Calculated properties

At the DFT (r2SCAN) level, the (100) surface of orthorhombic Ba5RhAu2 in Pbam, orthorhombic (9.0 Å thick) shows a work function of 2.36 eV.
At the MS2 level, the (100) surface of tetragonal CoGa3 in P42/mnm, tetragonal (9.3 Å thick) shows a work function of 4.44 eV.
At the DFT-PBEsol level, the (11-20) surface of rhombohedral SrNbO3 in R-3c, rhombohedral (8.5 Å thick) shows a work function of 2.84 eV.
At the DFT (r2SCAN) level, a (001) surface slab of Ba2PdGa2 (film thickness ~11 Å, plane indexed on the ordered lattice, Cd replacing the outermost Ga atoms) shows a work function of 2.64 eV.
At the DFT-PBEsol level, the (100) surface of tetragonal Ni4Cu3Zn in I4/mmm, tetragonal (4.0 Å thick) shows a work function of 4.95 eV.
At the hybrid DFT (HSE06) level, a sheet of Hf2TaS3Te3 (remark: doubtful) shows a work function of 4.65 eV.
According to hybrid DFT (HSE06), the (10-10) surface of hexagonal Y6MnAs2 in P-62m, hexagonal (20.2 Å thick) (remark: doubtful) has a work function of 2.98 eV.
At the DFT-PBEsol level, the (11-20) surface of BaMgCu2 in P63/mmc (9.0 Å film) shows a work function of 3.03 eV.
At the hybrid DFT (HSE06) level, the (110) surface of monoclinic ordered Ta0.6Nb0.4W in P2/m, monoclinic (7.1 Å thick) shows a work function of 3.98 eV.
At the DFT (r2SCAN) level, the (110) surface of cubic NbRhSb in F-43m, cubic (6.5 Å thick) shows a work function of 4.39 eV.
At the DFT (r2SCAN) level, the (101) surface of Hf4NbZn5 in P4/mmm (6.5 Å film) shows a work function of 4.11 eV.
According to HSE12s+SOC, the (11-20) surface of LaYCu2Si2 in P-3m1 (4.1 Å film) (remark: doubtful: the cells may differ in a second way, such as a distortion that only some of them made, so their differences needn't come from the stated change) has a work function of 2.88 eV.
According to TASK, the (110) surface of tetragonal Ti2Pt2GaSb in I-42d, tetragonal (6.4 Å thick) has a work function of 3.84 eV.
At the HSE12s level, the (101) surface of tetragonal Mg2Sc2Ir4B in I4/mmm, tetragonal (4.7 Å thick) shows a work function of 4.32 eV.
At the rev-vdW-DF2 level, the (110) surface of tetragonal NbRu3Ge2 in P4/mmm, tetragonal (8.5 Å thick) shows a work function of 4.69 eV.
According to hybrid DFT (HSE06), the (100) surface of tetragonal Hf2Ni2Sn in P42/mnm, tetragonal (14.0 Å thick) has a work function of 3.79 eV.
According to r2SCAN+rVV10, the (110) surface of monoclinic RuFeP4 in P2/m, monoclinic (7.3 Å thick) has a work function of 5.02 eV.
According to BEEF-vdW, the (110) surface of tetragonal Zr2CrZn in P4/mmm, tetragonal (9.2 Å thick) has a work function of 4.21 eV.
At the DFT (r2SCAN) level, the (010) surface of orthorhombic Ag5Cu in Amm2, orthorhombic (5.6 Å thick) shows a work function of 4.22 eV.
At the DFT-PBEsol level, the (001) surface of monoclinic CuIn2Sb2 in P21/c, monoclinic (5.6 Å thick) (remark: doubtful) shows a work function of 3.98 eV.
According to DFT (LDA), the (0001) surface of trigonal Co2Ga2Sn in P-3m1, trigonal (9.7 Å thick) has a work function of 4.90 eV.
At the DFT (r2SCAN) level, a (001) surface slab of Au2Ag3Zn6 (film thickness ~10 Å, plane indexed on the ordered lattice, Cu replacing the outermost Au atoms) shows a work function of 4.40 eV.
According to DFT (LDA), the (100) surface of tetragonal SrMg2Sn2 in P4/nmm, tetragonal (9.5 Å thick) has a work function of 3.68 eV.
According to hybrid DFT (HSE06), the (10-10) surface of hexagonal BaCrS3 in P63/mmc, hexagonal (22.8 Å thick) has a work function of 4.50 eV.
According to DFT (r2SCAN), the (010) surface of orthorhombic La2In in Pnma, orthorhombic (8.3 Å thick) has a work function of 3.19 eV.
According to DFT (r2SCAN), a (110) surface slab of MoNi2Zn (film thickness ~7 Å) has a work function of 4.48 eV.
According to r2SCAN+SOC, the (110) surface of monoclinic Ti3Te4 in C2/m, monoclinic (3.6 Å thick) has a work function of 4.35 eV.
At the r2SCAN+D3(BJ)-ATM level, the (10-10) surface of hexagonal MgPd3Au3 in P63/m, hexagonal (12.8 Å thick) shows a work function of 4.73 eV.
According to hybrid DFT (HSE06), a (111) surface slab of Ti3Te (~7 Å thick, outermost Ti replaced by Sn) has a work function of 3.87 eV.
According to hybrid DFT (HSE06), the (10-10) surface of UOs2 in P63/mmc (4.7 Å film) has a work function of 3.73 eV.
At the hybrid DFT (HSE06) level, a (100) surface slab of HfRhSi (film thickness ~13 Å) shows a work function of 2.91 eV.
At the r2SCAN+rVV10 level, the (110) surface of orthorhombic Zr3FeN in Cmcm, orthorhombic (9.3 Å thick) shows a work function of 3.16 eV.